Al4(PO4)3(OH)3 [C2/c]
functional: r2SCAN
magnetic moment per atom: 0.0 μB per atom

NbVO3(OH) [P21]
functional: r²SCAN+rVV10
density: 5.04 g/cm3
E_coh per atom: 6.05 eV/atom

Eu2GaO4 [I4/mmm]
functional: r2SCAN
magnetic moment per atom: 1.9 μB per atom

Cs2MgCdH6 [P-3m1]
functional: PBE0
theoretical lowest direct bandgap: 3.69 eV
density: 3.55 g/cm3

RbAgS [Cmcm]
functional: r2SCAN
formation energy per atom: -0.8 eV/atom

BaSmIr [Pbcm]
functional: r2SCAN
density: 8.59 g/cm3
DOS at the Fermi level: 0.651 per eV per atom

FeB-type zirconium monogermanide
functional: PBE
formation energy per atom: -0.8 eV/atom

CaYCo2O6 [Imm2]
functional: r2SCAN
mean atomic volume: 10 Å^3/atom

CsZn4P3 [P4/mmm]
functional: r2SCAN
electronic dielectric permittivity ε_el (r2SCAN meta-GGA): 8.66

cohenite (iron carbide)
functional: r2SCAN
density: 8.04 g/cm3
E_coh per atom: 5.19 eV/atom
observed: density = 7.694 g/cm³ (cementite)

LiOH·H2O [Pmn21]
functional: optB86b-vdW
theoretical VBM–CBM gap: 5.2 eV

K2OsBr4F2 [I4/mmm]
functional: r²SCAN+rVV10
mean atomic volume: 26 Å^3/atom

LiCrTiO4 (lithium chromium titanate) [P-4m2]
functional: r²SCAN+U
theoretical lowest direct bandgap: 1.84 eV

CrMnAs2 [P-3m1]
functional: PBE
theoretical VBM–CBM gap: 0.0 eV

BaCu2ThSe4 [C2/m]
functional: r²SCAN+rVV10
density: 6.49 g/cm3
energy relative to the most stable decomposition products: 22 meV per atom
E_coh per atom: 4.91 eV/atom

ScNi4Si4 [P4/mmm]
functional: r2SCAN
shear modulus G: 37 GPa
Young's modulus (Y): 102 GPa